First-principles data

double perovskite Ba₂InTaO₆, Lu incorporated on the Ba sublattice, 1-in-8 replacement | PBEsol | lattice constant a: 8.288 angstrom | relative change in mean atomic volume: 0.632 %
In₄Se₃S, Cl incorporated on the S sublattice (site 2 of 2) in a sheet, 1-in-4 replacement | r²SCAN | lattice constant a: 4.029 angstrom | b: 13.90 angstrom | thickness d from the bottommost to the topmost atom: 5.484 angstrom | average nearest-neighbor distance at the 3-coordinate dopant site: 2.739 angstrom | relative change in area per atom: 1.232 %
Pb3Sn2Se4Te (space group Cm) | r²SCAN | lattice constant a: 14.54 angstrom | b: 4.368 angstrom | unit cell dimension c: 10.88 angstrom
Ga₈P₇As (space group R3, No. 146), Ge incorporated on the P sublattice (site 3 of 3), 1-in-14 replacement | r²SCAN | lattice constant a: 9.552 angstrom | unit cell dimension c: 11.59 angstrom | average nearest-neighbor distance at the 4-coordinate dopant site: 2.462 angstrom | relative change in mean atomic volume: 0.409 %